Q: What does r2SCAN+rVV10 give for SnPb4Ge5 in R3m, #160?
A: The D(E) averaged from about 0.2 eV below to about 0.2 eV above E_F is 0.121 states/eV per atom.

Task: estimate the rMS-RPBEl result for Ta2TiSi2C5 in P3m1 (remark: doubtful: it includes the strain energy of another functional's geometry).
Answer: E_form -0.03 eV/atom

Q: What does GFN1-xTB (tight binding) give for BeAg2I4 in I-42m, #121?
A: The harmonic average of the effective mass of holes over crystal directions is 0.831 m_0, the G_H is 6.75 GPa, the Young's modulus (Voigt–Reuss–Hill average) is 17.73 GPa, the elastic stiffness coefficient c11 is 18.93 GPa and the elastic stiffness coefficient c12 is 11.35 GPa.

Task: estimate the r2SCAN result for Cd6Zn2SSe7 in P3m1 (+1.5% biaxial strain in the (0001) plane).
Answer: calculated E_gap 1.18 eV

Task: estimate the r2SCAN result for CaNbSbO6 in Cm.
Answer: static relative permittivity 12.6

Task: estimate the WC result for SrAu2Ge2 in I4/mmm, #139.
Answer: D(E) averaged from about 0.2 eV below to about 0.2 eV above E_F 0.465 states/eV per atom

Q: What does HSE06 give for LaGa2AlSb4 in C2/m (on the lattice of InGa2AlSb4)?
A: The calculated E_gap is 0.00 eV.

Task: estimate the HSE06 result for RbK3SeSO6 in P3m1.
Answer: calculated E_gap 5.75 eV

Task: estimate the r2SCAN result for MgZn3O4 in Cmmm, #65.
Answer: volume per atom 9.7 Å3/atom

Task: estimate the PBEsol result for Hg6S5Se in P31m, #157 (lattice parameters set to Cd6S5Se values).
Answer: calculated E_gap 0.00 eV

Task: estimate the MACE-MPA-0 (machine-learned potential) result for In2ZnSiN4 in Pm.
Answer: volume per atom 13.6 Å3/atom

Task: estimate the r2SCAN result for PbCd3SeTe3 in Pmm2, #25.
Answer: volume per atom 36.4 Å3/atom